compound  symmetry  case  method  remark  result  experiment
LiBa2CaBiI4  #36  -  r²SCAN  -  calculated smallest direct gap 1.06 eV  -
ZrN on 2.3 nm HfO2 and 0.7 nm SiO2, cap plane with 2 Al, oxygen plane with 3 vacant, contact plane with 4 vacant  -  -  GGA-PBE  -  interfacial work of separation 6.80 J/m2  -
LaPtSb  #216  -  r²SCAN  -  mean atomic volume 26.6 A^3/atom  -
InSb at +0.5% strain  -  -  HSE with spin-orbit coupling, exact exchange interpolated by composition  -  intervalley separation from Γ to the lowest X or L valley 0.726 eV  -
Ta2N3F  C2/m  -  r²SCAN  without LO-TO splitting  highest Γ-point phonon frequency 922 cm^-1  -
Zr2Ga3  #71  spin-paired calculation  r²SCAN  -  density 7.08 g/cm³; cohesion energy 4.62 eV atom⁻¹; total DOS at the Fermi energy 0.42 per eV per atom  -
MoRe2AlSi  I4mm  -  r²SCAN  -  mean atomic volume 14.1 A^3/atom  -
Ti2Ta4Al2C5  #166  -  r²SCAN  -  mean atomic volume 12.4 A^3/atom  -
Rh3Au/Os(0001) at −1.5% strain, 150 °C, 10000 Pa  -  -  Ours   (PBE)  counted from water less hydrogen  ΔE_O 0.73 eV  -
wulfenite (PbMoO4)  -  -  r2SCAN+rVV10  -  density 6.92 g/cm³; decomposition energy ΔE_d (compound minus competing phases) -95 meV atom⁻¹; cohesion energy 5.42 eV atom⁻¹  density = 6.92 g/cm³ (scheelite)
antifluorite K2PtCl6  -  -  HSE  -  calculated smallest direct gap 3.11 eV  -
10^17 cm⁻³ Al-doped 4H-SiC from growth at 1600 °C and anion share 0.7  -  -  Ours   (r2SCAN)  -  log10 of the hole concentration in cm⁻³ 16.73; dopant supersaturation -1.74 eV  -
Zr2Tl2N  #164  -  r2SCAN+rVV10  -  mean atomic volume 19.1 A^3/atom  -
HfSiO4  #141  (100) surface  r2SCAN+rVV10  -  specific surface energy 1.37 J/m2  -
YInS2  #166  -  r2SCAN+rVV10  -  density 4.39 g/cm³; decomposition energy ΔE_d (compound minus competing phases) 65 meV atom⁻¹; cohesion energy 4.91 eV atom⁻¹  -
Chevrel-phase TlMo6S8  -  -  r²SCAN  -  density 5.86 g/cm³; decomposition energy ΔE_d (compound minus competing phases) 35 meV atom⁻¹; cohesion energy 4.74 eV atom⁻¹; total DOS at the Fermi energy 0.67 per eV per atom  -
Hg3MoO6  #148  -  HSE  -  calculated smallest direct gap 1.46 eV  -
Ba3Rh7B6  #22  -  r²SCAN  -  mean atomic volume 15.3 A^3/atom  -
ZnGa2S4  #11  -  r2SCAN+rVV10  -  net spin moment 0.00 μB per atom  -
K2Ca2Si2O7  #162  -  DD-r2SCANH  -  DD-r²SCANH direct–fundamental gap difference E_g,dir − E_g 0.20 eV  -
CuI, doped with 10^19.4 cm⁻³ Na and 10^18.4 cm⁻³ Ag, grown at 200 °C with anion share 1 and 10^−3 bar of hydrogen, annealed at 200 °C  -  -  VASP (PBEsol with hybrid band edges)  hydrogen from H2 or its compound with the anion, whichever gives it the lower chemical potential  log10 of the hole concentration in cm⁻³ 19.03; compensating charge density (log10 of the value in cm⁻³) 16.1; log₁₀ of the solubility C_sol in cm⁻³ 15.68; dopant supersaturation 0.349 eV  -
Re3As7  Im-3m  (211) surface, another cut  r²SCAN  -  specific surface energy 0.93 J/m2  -
ThCo  #63  -  GGA-PBE  -  formation energy per atom -0.34 eV atom⁻¹  -
Ba(OH)Br·2H2O  P4/nmm  -  r²SCAN  -  formation energy per atom -1.53 eV atom⁻¹  -